Calculated properties

NbW2 (No. 164), (10-10) surface, 15.6 Å thick film by WC (remark: doubtful: it includes the strain energy of another functional's geometry) -> γ_surf 3.57 J m-2
Cd3Hg2S2Te3 (No. 8), (010) surface, 8.8 Å thick film by r²SCAN -> γ_surf 0.22 J m-2
BaInTeO6 (No. 149), (11-20) surface, 8.2 Å thick film by r²SCAN -> γ_surf 1.02 J m-2
Si4C (No. 166), (11-20) surface, 7.0 Å thick film by PET-OMAD-S (machine-learned potential) -> γ_surf 1.06 J m-2
CaLa (P4/nmm), (110) surface, 7.9 Å film by MS-B86bl (remark: doubtful: it includes the strain energy of another functional's geometry) -> γ_surf 0.58 J m-2
Sc4Pd2Al (No. 166), (0001) surface, 7.3 Å thick film by WC (remark: doubtful: it includes the strain energy of another functional's geometry) -> γ_surf 1.03 J m-2
HgZnTe2 (No. 31), (100) surface, 4.4 Å thick film by r2SCAN+rVV10 -> γ_surf 0.28 J m-2
LaIrRhSb2 (P4/nmm), (100) surface, 4.6 Å film by SevenNet-l3i5 (machine-learned potential) -> γ_surf 0.54 J m-2
RuRh3 (P63/mmc), (0001) surface, 4.3 Å film by PET-OMat-S (machine-learned potential) -> γ_surf 2.09 J m-2
PdAuBi4 (No. 14), (010) surface, 10.2 Å thick film by HSE (remark: doubtful: it includes the strain energy of another functional's geometry) -> γ_surf 0.29 J m-2
Sr2Pt2InSn3 (No. 8), (010) surface, 11.1 Å thick film by r2SCAN+SOC (remark: doubtful: it includes the strain energy of another functional's geometry) -> γ_surf 0.92 J m-2
CoCu2Al (C2/m), (010) surface, 6.7 Å film by r2SCAN+rVV10 (remark: doubtful: it includes the strain energy of another functional's geometry) -> γ_surf 2.26 J m-2